Calculated properties

CuCoAs2O7 (space group #1) by r²SCAN+U -> DOS effective mass md* of the conduction band 9.4 mₑ, conduction band effective density of states Nc at 300 K 7.2e+20 per cm³, energy difference from the first conduction band to the next with the same spin 2.12 eV, effective mass (holes) 9.9 mₑ, density of states effective mass of holes 7.2 mₑ, NV (300 K) 4.9e+20 per cm³
MnGeOSe (space group #129) by r²SCAN+rVV10 -> DOS effective mass md* of the conduction band 1.3 mₑ, conduction band effective density of states Nc at 300 K 3.9e+19 per cm³, energy difference from the first conduction band to the next with the same spin 0.15 eV, effective mass (holes) 0.32 mₑ, density of states effective mass of holes 0.96 mₑ, NV (300 K) 2.3e+19 per cm³
Sn(PO4)(OH) (space group #2) by r²SCAN -> DOS effective mass md* of the conduction band 0.54 mₑ, conduction band effective density of states Nc at 300 K 1e+19 per cm³, energy separation to the next conduction band 2.13 eV, effective mass (holes) 3.3 mₑ, density of states effective mass of holes 3.4 mₑ, NV (300 K) 1.5e+20 per cm³
CaSn(H2PO2)6 (space group R-3) by r²SCAN+rVV10 -> DOS effective mass md* of the conduction band 6.6 mₑ, conduction band effective density of states Nc at 300 K 4.2e+20 per cm³, energy separation to the next conduction band 1.22 eV, effective mass (holes) 4.6 mₑ, density of states effective mass of holes 4.6 mₑ, NV (300 K) 2.5e+20 per cm³